Simulation summary

With DFT (PBEsol), we obtain for Mn3AgAl4 (space group Pmmm) a near-Fermi-level density of states (DOS, window half-width ≈ 0.2 eV) of 0.884 states/eV per atom, a spin polarization ratio near the Fermi energy of -51.66 % and a maximum local spin moment of 1.714 μB.
With TPSS, we obtain for Ag<sub>3</sub>Pt (space group Pm-3m, #221) (under an applied pressure of 4 GPa) (remark: doubtful: the k-mesh, or the interpolation on it, may be too coarse) a near-Fermi-level density of states (DOS, window half-width ≈ 0.2 eV) of 0.291 states/eV per atom and an average band velocity magnitude at E<sub>F</sub> of 8.375 10⁵ m/s.
With vdW-DF2, we obtain for Rh<sub>3</sub>TaB (space group Pm-3m, #221) (in the unit cell of HfRh<sub>3</sub>B) a near-Fermi-level density of states (DOS, window half-width ≈ 0.2 eV) of 1.589 states/eV per atom.
With DFT-LDA, we obtain for Ta2FeIr2NiZn2 (space group P-4m2) a near-Fermi-level density of states (DOS, window half-width ≈ 0.2 eV) of 0.463 states/eV per atom.